DFT results

Within PBE+D3(BJ), ordered InSe₀.₅S₀.₅ in P3m1 is found to have a V/N of 27.7 Å^3/atom. Within LDA, Ni₉Pt₂Pd in P4/mmm is found to have an E_form of -0.01 eV per atom.